Calculated properties

SnNiRhHf (space group F-43m, cubic)
functional: HSE06
density of states within about 0.4 eV of the Fermi level: 0.465 states/eV per atom

In2CuNiPd (11-20) surface (space group P3m1, trigonal), slab thickness = 4.3 Å
functional: MACE-MPA-0 (machine-learned potential)
surface energy: 0.83 J/m²

Zn3Ca2Sr2 (0001) surface (space group R-3m, rhombohedral), slab thickness = 8.8 Å
functional: HSE12
density of states within about 0.2 eV of the Fermi level: 0.527 states/eV per atom

Ag4Ga4Se3S5 (space group P1)
functional: HSE06
energy of formation: -0.61 eV per atom